Calculated properties

When Si_Ti in tetragonal BTO [#99] is calculated with r2SCAN with HSE06 band edges + a polaron self-interaction correction (remark: the perfect host is probably unstable at 0 K; a charge may not be stable; the host's gap is unsure; the carriers probably lie mostly on the host's atoms), the (1+/0) level relative to the valence band maximum is 0.86 eV and the (1+/0) level's depth below the conduction band minimum is 2.45 eV.